Computed values

Formula; System; Theory; Remark; Molecular adsorption energy (negative if bound) [eV]
a-Al2O3 slab with 7.2 surface OH per nm²; "tricarbonyl(cycloheptatriene)molybdenum adsorbed on a full inhibitor layer of bis(dimethylamino)dimethylsilane (bound by SiMe2(NMe2)2 + H* → SiC4H12N* + C2H7N; 1.8 per nm²), less one molecule per cell,, cell footprint 1.11 nm²"; rev-vdW-DF2//r²SCAN+rVV10; "not checked against measurements; includes a rearrangement of the surface; one patch of a glass that a learned potential made; the slab has a lower form"; -0.87